Computed values

Calculations on OsNaH2Br8 (C2/m) with HSE06 yield a calculated band-gap energy of 1.44 eV.
With HSE06, we obtain for CoTlCsCl4 (P21/m) a calculated band-gap energy of 4.16 eV.
Calculations on NiCuKF6 (Ima2) with HSE06 yield a calculated band-gap energy of 1.89 eV.
Calculations on Ba2CrO4 (Pnma) with HSE06 yield a calculated band-gap energy of 3.27 eV.
With HSE06, we obtain for BeS (R3m) a calculated band-gap energy of 4.10 eV. Experiment gives BeS (F-43m) a band gap of 5.5 eV.
Calculations on ReTm2Ba3O9 (P-3m1) with r2SCAN (remark: 4f levels left out) yield a calculated band-gap energy of 0.00 eV.
Calculations on ordered Ti2Te2.5S0.5 (C2/m) with HSE06 yield a calculated band-gap energy of 0.00 eV.
With HSE06, we obtain for Ba2LiNaH6 (Fm-3m) a calculated band-gap energy of 3.15 eV.
With r2SCAN, we obtain for Cu2CaS2 (I41/amd) a calculated band-gap energy of 1.84 eV.
With r2SCAN, we obtain for ordered Ba0.75Sr0.25Pt2 (R3m) a calculated band-gap energy of 0.00 eV.
With HSE06, we obtain for Na5SbS4Cl2 (Amm2) a calculated band-gap energy of 3.36 eV.
With r2SCAN, we obtain for RhBaOF4 (Pbcm) a calculated band-gap energy of 0.00 eV.
With HSE06, we obtain for Na2RbB6O10Cl (P212121) a calculated band-gap energy of 6.82 eV.
With HSE06, we obtain for V2AlLaO8 (P-3m1) a calculated band-gap energy of 4.82 eV.
Calculations on CaVSiO5 (C2/c) with HSE06 yield a calculated band-gap energy of 2.41 eV.
Calculations on BeTlKCl4 (P21/m) with HSE06 yield a calculated band-gap energy of 5.80 eV.